Calculated properties

* BeKSb in P-6m2: DFT-r2SCAN density ρ 3.38 g/cm3
* TiIn2Br6 in Fm-3m: r2SCAN+rVV10 density ρ 4.73 g/cm3, cohesion energy 3.20 eV per atom
* NiMn2Sr2As3 in P6_3/mmc: DFT-r2SCAN density ρ 5.27 g/cm3, energy relative to competing phases 33 meV/atom, cohesion energy 3.81 eV per atom, electronic density of states at the Fermi level N(EF) 0.35 per eV per atom
* Ta4TiN5 in P6_3/mmc: DFT-r2SCAN density ρ 13.31 g/cm3, energy relative to competing phases 44 meV/atom, cohesion energy 7.48 eV per atom, electronic density of states at the Fermi level N(EF) 0.17 per eV per atom
* MnTcSb in Cm: DFT-r2SCAN density ρ 8.26 g/cm3, cohesion energy 3.97 eV per atom, electronic density of states at the Fermi level N(EF) 0.646 per eV per atom
* Al3CoZr2 in R-3m: DFT-PBE density ρ 5.37 g/cm3, energy relative to competing phases 29 meV/atom, cohesion energy 5.14 eV per atom, electronic density of states at the Fermi level N(EF) 0.99 per eV per atom
* GaNaS2 in I222: r2SCAN+rVV10 density ρ 2.47 g/cm3, cohesion energy 3.60 eV per atom
* TlRaAlF6 in P4/nmm: DFT-r2SCAN density ρ 6.41 g/cm3, energy relative to competing phases 14 meV/atom, cohesion energy 4.94 eV per atom
* Fe2Mn2Ge in Cmcm: DFT-r2SCAN density ρ 7.73 g/cm3, cohesion energy 3.99 eV per atom, electronic density of states at the Fermi level N(EF) 0.503 per eV per atom
* Si3N2H3Cl11 in R3: r2SCAN+D4 density ρ 1.62 g/cm3
* CsIr(PO4)2 in C2/m: DFT-r2SCAN density ρ 4.64 g/cm3, energy relative to competing phases 11 meV/atom, cohesion energy 5.01 eV per atom
* PdNi3S4 in P4_2/m: DFT-PBE density ρ 5.52 g/cm3, cohesion energy 4.14 eV per atom, electronic density of states at the Fermi level N(EF) 0.11 per eV per atom
* V2CsOS2 in P4/mmm: r2SCAN+rVV10 density ρ 4.48 g/cm3, energy relative to competing phases -85 meV/atom, cohesion energy 5.09 eV per atom, electronic density of states at the Fermi level N(EF) 0.23 per eV per atom
* AuRbS3 in C2/c: r2SCAN+rVV10 density ρ 4.79 g/cm3, energy relative to competing phases 42 meV/atom, cohesion energy 3.30 eV per atom
* TlNaCs2F6 in Fm-3m: DFT-r2SCAN density ρ 5.55 g/cm3, energy relative to competing phases -37 meV/atom, cohesion energy 3.67 eV per atom
* Zn4Ti5B10 in P3m1: DFT-PBE density ρ 5.18 g/cm3, cohesion energy 5.64 eV per atom, electronic density of states at the Fermi level N(EF) 0.20 per eV per atom